Computed values

We ran MACE-MPA-0 (machine-learned potential) on Sb substituting for Te (site 2 of 2) in InGa3Te2S2 [P3m1] (1 in 8) (remark: doubtful: it includes the strain energy of another functional's geometry) and found that its energy of substitution is 1.08 eV.
We ran PBE on nickel replacing zinc (Ni_Zn) (site 1 of 3) in CdZn5O6 [Pmm2] (sublattice concentration 1/10) and found that its energy of substitution is 2.12 eV.
When cadmium replacing indium (Cd_In) in InSb (sublattice concentration 1/16) is calculated with r²SCAN, the energy of substitution is 0.49 eV.
We ran LDA on the (010) surface plane of In2AlP3 [Cc] (6.1 Å thick) and found that its electron affinity is 4.97 eV.
We ran PBE+rVV10L on an atomically thin sheet of ordered In0.5Al0.5Se (remark: doubtful) and found that its m_e* is 0.22 m_0.
When a neutral scandium vacancy defect (Vac_Sc) in ScAl2As3 [P-6m2] (24-atom supercell, referenced to the pure elements) is calculated with PBEsol, the formation enthalpy is 3.75 eV.
When a neutral O interstitial in Hf2GeSiTe2 [P-4m2] (24-atom cell) is calculated with PBEsol, the greatest distance moved by any host atom is 0.338 Å.
When the (010) surface plane of PtNiGe2 [Pmc21] (18.2 Å thick) is calculated with LDA, the N(E) within ~0.2 eV of E_F is 0.448 states/eV per atom.